Calculated properties

Formula & Space group & Case & Functional & Theoretical electronic band gap [eV] & measured \\
\hline
Sc2O3 & R-3 & (11-20) surface, 8.1 Å film & GGA-PBEsol & 3.65 & bulk Sc2O3 (Ia-3): band gap = 5.7 eV \\